First-principles data

Ge (germanium), substitutional Hg, total spin moment of 2 μB in the 0 charge state and 1 μB in the -1 charge state | HISS (remark: the spin is unsure; a real capture probably passes through an excited state; the carrier changes its orbital on the way; such barriers missed their lab check, and real ones can be far lower) | Marcus capture barrier (electron capture at charge 0) 2.25 eV | Marcus capture barrier (hole capture at charge -1) 0.05 eV